formula & space group & functional & volume per atom [Å³/atom] \\
\hline
La$_2$SbO$_2$ & No. 139 & SevenNet-l3i5 (machine-learned potential) & 23.2 \\
Pb$_2$Si & No. 225 & WC & 28.5 \\
ordered Cs$_{0.5}$K$_{0.5}$Au & No. 123 & AM05 & 33.8 \\
Pt$_3$AlCu$_2$Ti$_4$ & No. 38 & PET-OMat-S (machine-learned potential) & 14.9 \\